Computed values

When the (100) surface of CdAs2 [P21/c] (9.6 Å film) is calculated with HSE12s, the CBM depth below vacuum is 3.4 eV.
We ran DD-RSH-CAM on an In atom occupying a Ga lattice site (site 1 of 5) in Ga5Al2N7 [R3m] (20% In) (remark: doubtful: the k-mesh, or the interpolation on it, may be too coarse) and found that its theoretical widest band gap in the vicinity of the Fermi level is 3.558 eV and its theoretical energy gap between occupied and unoccupied states is 3.558 eV.
When Bi substituting for Pd in MoSi2-type Ti2Pd [I4/mmm] (1 in 9) is calculated with r²SCAN, the electronic density of states near the Fermi level (within about 0.4 eV) is 0.780 states/eV per atom.
When an As atom occupying a Sn lattice site in SrIr2SnSb [P4/nmm] (12.5% As) is calculated with PBEsol, the electronic density of states near the Fermi level (within about 0.4 eV) is 0.565 states/eV per atom.
We ran r²SCAN on a (110)-oriented CoPtNi3 surface [I4mm] (3.6 Å film) and found that its electronic density of states near the Fermi level (within about 0.2 eV) is 1.073 states/eV per atom, its spin polarisation of the electronic states near the Fermi level is -72.39 % and its maximum site-projected spin moment is 2.086 μB.
We ran HSEsol on SrCuZn3 [Cmcm] and found that its theoretical electronic band gap is 0.0 eV.
We ran LDA on a (10-10)-oriented CoCuSn2 surface [P-3m1] (6.9 Å film) (remark: doubtful: it includes the strain energy of another functional's geometry) and found that its surface energy γ is 1.4 J/m^2.
When a (010)-oriented Cr2Ag2SbS6 surface [C2/m] (10.7 Å film) is calculated with HSE06, the VBM depth below vacuum is 5.3 eV.